We ran transition-state theory on rev-vdW-DF2//r2SCAN+rVV10 on the reaction [C2H5O]* + MoOCl4 → Cl* + [C2H5O]MoOCl3 at a full inhibitor layer of ethanol (bound by EtOH + OH* → C2H5O* + H2O; 3.4 per nm²), less one molecule per cell, on amorphous SiO2 with 4.1 OH/nm² (in-plane cell area 1.45 nm², pressure of the gas 10 Pa) (remark: not checked against measurements; one patch of a glass that a learned potential made; the slab has a lower form; with estimated vibrations) and found that its log10 of the net turnover frequency in s⁻¹ at 250 °C, neglecting competing reactions is -5.9, its log10 of the net turnover frequency in s⁻¹ at 400 °C, neglecting competing reactions is -4.9 and its log10 of the net turnover frequency in s⁻¹ at 550 °C, neglecting competing reactions is -4.2.